Simulation summary

Within hybrid DFT (HSE06), monoclinic ScSbTi4O11 (Cm, No. 8) is found to have a volume of 11.9 Å³ per atom.
Sc3Cu2Zn3 (P-62m) (on the lattice of Sc3Pd2Zn3) was studied in DFT (r2SCAN), where its mean distance to the nearest neighbour equals 2.724 Å and its mean distance from the Cu site to its 9 nearest neighbours equals 2.724 Å.
Within DFT (PBEsol), tetragonal LiRbO (P4/nmm, No. 129) is found to have a formation energy of -1.42 eV per atom.
Within r2SCAN50, rhombohedral In5NP2As2 (R3m, No. 160) ((0001) plane strained biaxially by -2.4%) is found to have a volume of 22.9 Å³ per atom.
orthorhombic ordered Mg0.4Cd0.4Hg0.2Se (Imm2, No. 44) was studied in r2SCAN+SOC, where its hole mass (harmonic mean over directions) equals 0.330 m_e.
Within hybrid DFT (HSE06), trigonal ordered Sr0.5Ca0.5AgP (P-3m1, No. 164) is found to have a calculated smallest direct gap of 0.933 eV.
Within DFT (PBEsol), orthorhombic NbTa2HfC4 (Pmm2, No. 25) is found to have a bulk modulus of 314 GPa.
Within HSE12, hexagonal AlPd2Y (P63/mmc, No. 194) (at a pressure of 12 GPa) is found to have a lowest optical phonon at the zone centre (negative if imaginary) of 85.33 cm⁻¹.